DFT results

At the PET-OMat-S (machine-learned potential) level, the (100) surface plane of Mn-Au compound Mn$_{2}$Au$_{5}$ [No. 12] (13.5 Å thin film) shows an E$_{surf}$ of 1.12 J m-2.
At the PBE level, the (100) surface plane of Ta-W compound TaW [No. 10] (6.6 Å thin film) shows an E$_{surf}$ of 3.32 J m-2.
At the PBE level, the (100) surface plane of indium gallium arsenide InGa$_{2}$As$_{3}$ [No. 44] (8.1 Å thin film) (remark: doubtful: it includes the strain energy of another functional's geometry) shows an E$_{surf}$ of 0.47 J m-2.
At the PBEsol level, BiCdS$_{2}$Br(100) [No. 12] (19.9 Å thin film) (remark: doubtful: it includes the strain energy of another functional's geometry) shows an E$_{surf}$ of 0.49 J m-2.
According to r2SCAN, AlGaAsP(010) [No. 8] (5.9 Å thin film) has an E$_{surf}$ of 0.92 J m-2.
At the PBE level, layered hexagonal AlN(10-10) [No. 194] (14.3 Å thin film) shows an E$_{surf}$ of 1.85 J m-2.
At the LDA level, Si$_{2}$CGe(11-20) [No. 156] (3.4 Å thin film) (remark: doubtful: it includes the strain energy of another functional's geometry) shows an E$_{surf}$ of 0.57 J m-2.
According to optB86b-vdW, the (001) surface plane of W-Mo compound WMo$_{2}$ [No. 69] (6.7 Å thin film) (remark: doubtful: it includes the strain energy of another functional's geometry) has an E$_{surf}$ of 3.28 J m-2.
At the PBEsol level, B1 InN(001) (20.9 Å thin film) shows an E$_{surf}$ of 0.93 J m-2.
At the PET-OMAD-S (machine-learned potential) level, MoSi2-type AlAu$_{2}$(001) (8.7 Å thin film) shows an E$_{surf}$ of 1.41 J m-2.
According to LDA, the (101) surface of NaGaTe2 [I4/mcm] (15.5 Å film) (remark: doubtful: it includes the strain energy of another functional's geometry) has an E$_{surf}$ of 0.47 J m-2.
According to r2SCAN, the (001) surface plane of iridium silicide IrSi [No. 198] (9.5 Å thin film) has an E$_{surf}$ of 1.41 J m-2.
According to PBEsol, In$_{4}$N$_{3}$Cl$_{3}$(010) [No. 8] (7.6 Å thin film) has an E$_{surf}$ of 0.31 J m-2.
According to SevenNet-0 (machine-learned potential), the (010) surface of PtAuSn8 [C222] (5.9 Å film) has an E$_{surf}$ of 0.15 J m-2.
According to PBE, the (100) surface of rutile VO2 [P42/mnm] (9.1 Å film) (remark: doubtful: it includes the strain energy of another functional's geometry) has an E$_{surf}$ of 0.49 J m-2.
Experiment gives Cd (phase not stated) a mean surface energy of 0.67 J/m² (573 K). At the r2SCAN level, Cd(001) [No. 139] (4.3 Å thin film) shows an E$_{surf}$ of 0.78 J m-2.
According to LDA, the (010) surface of orthorhombic PtSi [Pnma] (5.5 Å film) (remark: doubtful: it includes the strain energy of another functional's geometry) has an E$_{surf}$ of 1.87 J m-2.
At the PBEsol level, the (0001) surface plane of Rh-Pd compound RhPd$_{2}$ [No. 164] (6.7 Å thin film) shows an E$_{surf}$ of 1.70 J m-2.
At the SevenNet-l3i5+D3(BJ) (machine-learned potential) level, the (010) surface plane of cadmium zinc oxide CdZn$_{2}$O$_{3}$ [No. 44] (20.0 Å thin film) shows an E$_{surf}$ of 1.14 J m-2.
According to PW91, the (111) surface of L12 LaTl3 [Pm-3m] (5.5 Å film) (remark: doubtful: it includes the strain energy of another functional's geometry) has an E$_{surf}$ of 0.58 J m-2.
According to PBE, ordered Mg$_{0.75}$Zn$_{0.25}$O(100) [No. 139] (4.3 Å thin film) has an E$_{surf}$ of 0.81 J m-2.
According to PBE, the (001) surface of MgTiO3 [C2/m] (5.9 Å film) has an E$_{surf}$ of 0.79 J m-2.
According to PBE, the (010) surface plane of indium sulfide InS [No. 58] (10.7 Å thin film) has an E$_{surf}$ of 0.71 J m-2.
At the PBE level, MoGeSi(110) [No. 107] (6.9 Å thin film) (remark: doubtful: it includes the strain energy of another functional's geometry) shows an E$_{surf}$ of 1.88 J m-2.
At the RPBE level, the (110) surface plane of Ni-Mn-In compound Ni$_{2}$MnIn [No. 225] (4.2 Å thin film) (remark: doubtful: it includes the strain energy of another functional's geometry) shows an E$_{surf}$ of 1.21 J m-2.
At the r2SCAN level, Ag$_{3}$PS$_{4}$(100) [No. 31] (7.5 Å thin film) shows an E$_{surf}$ of 0.30 J m-2.
At the PBE level, the (100) surface plane of calcium iron cobalt phosphide CaFeCoP$_{2}$ [No. 119] (5.7 Å thin film) (remark: doubtful) shows an E$_{surf}$ of 1.61 J m-2.
According to PBEsol, the (10-10) surface plane of magnesium zinc oxide MgZn$_{5}$O$_{6}$ [No. 157] (14.6 Å thin film) has an E$_{surf}$ of 1.06 J m-2.
When Pt (Fm-3m) is measured, the mean surface energy is 2.28 J/m² (solid at melting point). At the MACE-MPA-0 (machine-learned potential) level, Pt(111) (20.6 Å thin film) shows an E$_{surf}$ of 1.67 J m-2.
According to PBE, the (11-20) surface plane of lutetium fluoride LuF$_{3}$ [No. 164] (7.7 Å thin film) has an E$_{surf}$ of 0.40 J m-2.
At the PBE+D3(BJ) level, NaSbSeTe(11-20) [No. 160] (8.4 Å thin film) (remark: doubtful: it includes the strain energy of another functional's geometry) shows an E$_{surf}$ of 0.53 J m-2.
At the r2SCAN level, the (110) surface of LaBi2 [Cmce] (6.9 Å film) (remark: doubtful: it includes the strain energy of another functional's geometry) shows an E$_{surf}$ of 0.60 J m-2.